Simulation summary

AgIn2Sn (space group P4/mmm) by r2SCAN => real part ε1 of the complex permittivity for 633 nm light -40, absorptive part ε2 of the complex permittivity for 633 nm light 17